Calculated properties

- O diffusion along the Σ9 (111)/(-1-15)[1-10] asymmetric tilt grain boundary in fcc Cu: PBEsol (remark: the same calculation in r2SCAN missed its lab check) ΔE for moving the solute from its most stable bulk Cu site to the segregation site (negative = downhill) -0.85 eV
- perovskite BaTiO3 with 2 Sr for Ba and 2 Hf for Ti in 8 formula units, one quasi-random cell, stress-free: r²SCAN+rVV10 (remark: not checked against measurements) formation energy relative to 0.75 perovskite BaTiO₃ + 0.25 perovskite SrHfO₃ 1.3 meV per formula unit
- Ti(CH₃)Cl₃(ads) on Al₃Ti(110) (Al-term., 5.7 C₂H₅/nm² preadsorbed), periodic surface cell of 1.4 square nanometres: RPBE//rev-vdW-DF2 (remark: the same calculation in rev-vdW-DF2 missed its lab check on clean surfaces; an adsorbed state may be short-lived; it binds differently on the clean surface) ΔE_ads relative to the clean surface (positive = weaker adsorption) 1.14 eV
- bare Ru(0001), F atom (bonded to Ta; F-Ta 1.87 Å) of intact adsorbed TaF5, coverage 0.99 per nm²: RPBE ΔSCF on r²SCAN+rVV10 geometries (remark: not checked against measurements) ΔEB(F 1s) + Φ(adsorbate-free surface), relative to the average over 5 F bonded to Ta in gaseous TaF₅ -3.68 eV
- alpha-quartz O₂Si [P3₂21], pair made of Ga replacing Si and Ga replacing Si, energetically preferred configuration in each charge state: HSE06 (remark: the supercell may bias an open shell's anisotropy; not checked against measurements) lowest principal value of the force dipole tensor at defect charge q = -1, Fermi level at the top of the valence band (positive when it dilates the crystal) 0.9 eV, elastic dipole tensor, middle principal component, q = -1, EF at VBM, positive if the defect expands the lattice 2.7 eV, largest principal value of the elastic dipole tensor in charge state -1 with the Fermi level at the VBM (positive for lattice expansion) 7.3 eV
- amorphous In-Ga-Zn-O (In:Ga:Zn = 2:3:1), In atom (with a share of the trapped electrons; neighbours O at 2.13, 2.20, 2.37 and 2.42 Å; nearest metal Zn at 2.82 Å; 5.24 Å from the defect) at interstitial H (charge -1; as a hydroxyl; nearest metals Ga at 2.5 Å, In at 2.7 Å, In at 2.8 Å, In at 3.0 Å and Ga at 3.0 Å): HSE06 on r²SCAN geometries (remark: such values missed their lab check, which had only other elements; a learned potential made the glass; it may ionize in a larger cell; metals trap two of the electrons, and in HSE06 such forms are almost never as stable as charge +1) ¹¹⁵In C_Q -287 MHz, electric-field-gradient (EFG) asymmetry η 0.34
- Al₃Sc [Pm3̄m], L12 phase, under P = −2 GPa, tensile loading along [100], remaining stress components relaxed, stress and strain referred to the hydrostatic state: PBEsol (remark: not checked against measurements; in r2SCAN an instability sets in before the peak) ideal tensile strength (first maximum of the true stress) 16.5 GPa, engineering strain corresponding to the ideal tensile strength 27.5 %
- cubic BAs [F-43m], Ti on B's site, net spin 1 μB at charge 0 and 2 μB at charge -1: HSE06 mass-weighted atomic displacement between the relaxed 0 and -1 charge states 0.57 amu^½ Å, largest single-atom relaxation between charge states 0 and -1 0.02 Å
- CHCCHCC* → CHCC* + CHC* on the Al/Ir-terminated IrAl(110) surface with 15.6 preadsorbed Al atoms/nm², periodic surface cell of 1.02 square nanometres: optB88-vdW//rev-vdW-DF2 (remark: the same calculation in rev-vdW-DF2 missed its lab check on clean surfaces' barriers; the barrier may be too high, as the path starts above the reactants' lowest state; the surface itself rearranges) transition-state destabilization relative to the clean surface, both energies referenced to the gas (positive = less stable) -0.59 eV
- zinc-blende GaAs [F-43m], Mg on Ga's site next to a vacancy of Ga, charge -2: r2SCAN Bader partial charge q on one arsenic atom lying 1.5 Å from the defect center -0.62 e, average Bader charge of 2 As atoms 2.9 Å from the defect center -0.57 e, average Bader charge of 2 As atoms 3.3 Å from the defect center -0.95 e, average Bader charge of 2 Ga atoms 3.4 Å from the defect center 0.61 e, average Bader charge of 2 Ga atoms 3.5 Å from the defect center 0.64 e, Bader partial charge q on one arsenic atom lying 3.7 Å from the defect center -0.41 e
- clean InAs(001)(2×4)-β2, reaction InCH3(g) → InCH3* (adsorption of a growth species), 2.96 nm² simulation cell: rev-vdW-DF2//r²SCAN+rVV10 (remark: not checked against measurements) adsorption energy Ead (more negative means stronger binding) -1.51 eV
- Sc(Me-amd)Cp2 adsorbed on Sc/Si-terminated ScSi(010) (axes c < a < b), Me-amd: N,N'-dimethylacetamidinate: detailed balance with unit sticking on rev-vdW-DF2 (remark: this method missed its lab check on binding energies; an adsorbate's ring lies on the surface, and has nearly left its metal; some starts fell apart, so it may be short-lived) log10 of the desorption rate constant in s⁻¹ at 200 °C -5.8, log10 of the desorption rate constant in s⁻¹ at 300 °C -0.9, log10 of the desorption rate constant in s⁻¹ at 400 °C 2.4
- H interstitial in amorphous In-Ti-O (In:Ti = 5:1), model 4 (155 atoms/cell), Fermi level at EC, reservoir ½H₂: DD-PBE0 (remark: a learned potential made the glass; not checked against measurements) site-minimum formation energy, charge +1 -0.48 eV, lowest formation energy over sites at charge -1, considering only hydride configurations at -1 0.31 eV
- the reaction SiF2I2* → SiF2I* + I* on Si-terminated hexagonal MoSi2(10-11): rev-vdW-DF2 (remark: not checked against measurements; the surface itself rearranges) surface reaction energy ΔE, each adsorbate in its own cell -1.44 eV
- cubic InP [F4̄3m], K at an interstitial site, minimum-energy geometry along the jump path: PBEsol (remark: the same calculation in r2SCAN missed its lab check) relaxation volume ΔV_rel of the +1 charge state, Fermi energy at the valence band edge 25.8 Å³, relaxation volume ΔV_rel of the +1 charge state, Fermi energy at the conduction band edge 38.6 Å³
- beta-Ga₂O₃, pair made of F replacing O and Fe replacing Ga, charge +1, spin 5/2, on the O site with 3 Ga at a mean 1.91 Å and the Ga site with 6 O at a mean 2.00 Å, about C1 symmetry, nucleus: O with 2 Ga at 1.84 to 1.96 Å and 1 Fe at 1.93 Å, 1.93 Å from the atom with the most spin: HSE06 site-projected net spin of p character (PAW sphere) 0.118 electrons
- polar orthorhombic (Pca21) HfO₂ with Y on 6.25% of the cation sites and compensating vacancies on 1.56% of the O sites, (001) epitaxial film, biaxial strain of -1%, alloy modelled by one Hf₃₀Y₂O₆₃ SQS, spatially uniform switching via a tetragonal structure: HSE06 on r²SCAN+rVV10 geometries calculated energy gap (at the transition state) 5.38 eV
- diamond cubic Si [Fd-3m], Zn on Si's site next to interstitial Cu, net spin 1 μB at charge 0 and 0 μB at charge -1: DD-r²SCAN (0/-) acceptor level above the valence band 0.36 eV, (0/-) acceptor level below the conduction band 0.79 eV
- bare rutile SnO₂(110), ordered monolayer of the alcohol C10H5F17O (R-OH → RO* + H*, R = 1H,1H,2H,2H-perfluorodecyl, H* on a surface anion), coverage 2.33 molecules nm⁻², 1 per surface cell: BEEF-vdW on rev-vdW-DF2 geometries (remark: not checked against measurements; sensitive to the slab's thickness) SAM formation energy per molecule vs the unfunctionalized surface and gas-phase precursor (negative if exothermic) -2.18 eV
- gas-phase dissociative electron attachment e⁻ + MgH(NEt2) → MgH⁻ + NEt2: CCSD(T)//ωB97X-D3(BJ) (remark: not checked against measurements) 0 K thermochemical threshold energy 2.30 eV
- monoclinic O₂Zr [P2₁/c], pair made of Ca replacing Zr and F at an interstitial site, charge -3, atom: F with 2 Zr at 2.23 to 2.24 Å, 7 O at 2.38 to 2.75 Å and 1 Ca at 2.47 Å, part of the defect: HSE06 ΔSCF on r²SCAN geometries (remark: such values missed their lab check, which had only other elements) F 1s core-level shift with respect to F_O in the +1 charge state -2.41 eV
- LaAlO₃ (amorphous), reaction Al-O + H2O → Al-OH + H-O of one molecule with one Al-O bond, one representative site: d(Al–O) = 1.78 Å, attacked Al neighbors 4 O, leaving O neighbors 2 Al + 1 La, ∠Al–O–X = 114°, 122° from this bond: rev-vdW-DF2 on r²SCAN+rVV10 geometries (remark: barely checked against measurements; a learned potential made the glass; probably about 0.2 eV too low, to judge by coupled cluster on molecules; the search is unsure in glasses with a metal) transition-state energy relative to the gas-phase molecule and pristine glass 1.23 eV
- O vacancy with 2 N in place of 2 O beside it near the interface of amorphous SiO2 on β-Ga2O3(-201), β-Ga₂O₃, d = 1.0 Å from interface 1: HSE06 (remark: one site in one model) net magnetic moment (spin only) in charge state 0 0.00 μB
- third transition state in the aqueous cleavage of the Zn-O bond of Zn(OH)(H2O)2-OZn(OH)(H2O)2 (a cluster model of an oxide of In, Ga, Zn or Sn, such as IGZO or ITO) by two HF, 3 further explicit waters, etchant at 1 mol/L, its parts already together, a path on which the metal first binds the new group; at this point: H transfer: ωB97M-V/SMD//B3LYP-D4 WBI of the Zn–O bond to the leaving group 0.13, charge of the central Zn in Knizia's intrinsic atomic orbital scheme 1.57 e, intrinsic atomic orbital (IAO) charge of the departing oxygen -0.94 e
- hydroxylated (0001) surface of wurtzite ZnO with 5.6 bridging OH groups per nm², surface Zn atom (bonded to 4 O; 1.3 Å below the adsorbate-free surface's top heavy atom) beside the adsorbed product of the step OH* + HCOOH → O2CH* + H2O, surface coverage 0.92 nm⁻²: PBEsol ΔSCF on r²SCAN+rVV10 geometries (remark: the slab has an unscreened polarization field; the slab's own field lowers the top's lines by roughly 0.2 eV against the substrate's; its calibration, in a metal, may not carry over; the product may have lower forms) EB(Zn 2p3/2) (adsorbate-free surface E_vac = 0, calibrated to one experimental line) 1024.69 eV
- slab model of the monoclinic HfO₂ (001) surface (P21/c, free-standing, 6 cation layers), bare 2×1 supercell of 53 Å² with 1 Zr substituting for Hf, dopants in the surface cation layer: r²SCAN+rVV10 (remark: not checked against measurements; the k-mesh can miss a band edge) ionisation energy at the face closer to the dopants 7.33 eV, ionization potential on the side away from the dopants 7.40 eV, electron affinity (EA) at the face closest to the dopants 3.22 eV, electron affinity of the far surface 3.29 eV, calculated energy gap (counting any surface states) 4.11 eV
- amorphous In-Ga-Zn oxide (In:Ga:Zn = 1:3:6), Zn atom (bonded to 4 O; 3.50 Å from the defect) at an O vacancy (charge 0; the missing O was bonded to 1 Ga and 3 Zn; nearest metals Zn at 1.4 Å, Ga at 1.6 Å, Zn at 2.4 Å, Zn at 2.6 Å and Zn at 3.3 Å): r2SCAN (remark: such values missed their lab check; a learned potential made the glass; includes a lasting rearrangement of the glass) zinc-67 quadrupolar coupling C_Q 17.4 MHz, electric-field-gradient (EFG) asymmetry η 0.51
- clean p(2×2)-reconstructed Si₀.₅Ge₀.₅(100) surface with asymmetric dimers, O atom (in OH; bonded to H, and to Si and Ge of the surface) of reacted H2O2 (split into OH (on Ge and Si) and OH (on Si)), surface coverage 0.82 nm⁻²: r²SCAN ΔSCF on r²SCAN+rVV10 geometries (remark: not checked against measurements; one random arrangement of the alloy; other products may be lower) ΔBE(O 1s) vs. O bonded to H and O in H₂O₂(g) -2.75 eV, ΔEIS(O 1s) relative to O bonded to H and O in gaseous H₂O₂ 0.53 eV, O 1s final-state shift referenced to the O bonded to O and H in H₂O₂(g) -3.28 eV
- N on O's site with added H near the interface of amorphous HfO2 on amorphous In3GaZn2O8, 6.4 Å into the amorphous In3GaZn2O8 from interface 1: HISS (remark: one site in one model; includes a wider rearrangement of the stack; its depth differs with its charge; the passivant doesn't stay bonded at the defect; not checked against measurements) Eb(H) at constant q = +5 (vs. free H atom, Eb > 0 means bound) 3.55 eV, Eb(H) at constant q = +4 (vs. free H atom, Eb > 0 means bound) 4.13 eV, hydrogen binding energy (positive when bound, relative to the free atom) for EF at the top of the valence band of amorphous In₃GaZn₂O₈ 4.95 eV, binding energy with respect to atomic H (positive = exothermic binding) at EF = EV + Eg/2 of amorphous In₃GaZn₂O₈ 4.13 eV
- Cp adsorbed on Si-terminated MnP-type RhSi(011) (axes b < a < c) precovered with 12.6 Si per nm², 1.58 nm² cell: rev-vdW-DF2 (remark: the search may have missed a lower arrangement of the layer) smallest bond length between C of the adsorbate and Si of the surface 1.92 Å, longest C–C bond in the adsorbed species 1.55 Å
- hydrogen-covered germanium (110) surface, neutral Te atom on Ge's site, 1.36 nm² simulation cell: r²SCAN+rVV10 average Te-host bond distance d_avg (surface atomic layer) 2.82 Å, mean distance from Te in the third atomic layer to its bonded host neighbours 2.77 Å, average Te bond length to host neighbours, 4th atomic layer 2.76 Å, average Te–host bond length for Te in the sixth atomic layer 2.76 Å, mean host–Te bond length for substitutional Te in the top atomic layer, minus that site's H 2.80 Å
- decomposition of surface-bound CH₃CH₂I to surface-bound CH₃CHI and H on Mo(110) with 5.3 coadsorbed Br atoms per nm², periodic surface cell of 1.12 square nanometres: harmonic transition-state theory on r²SCAN+rVV10//rev-vdW-DF2 (remark: the same calculation in rev-vdW-DF2 missed its lab check on clean surfaces' barriers; the layer rearranges into a higher form than its reference, and a lower one may exist; the path may rise further; any barrier to entering the layer is left out; only an estimate, as no saddle converged; further bonds break past the saddle) log₁₀ of the reaction probability per gas-surface collision at 300 °C, without blocking by the layer -12.9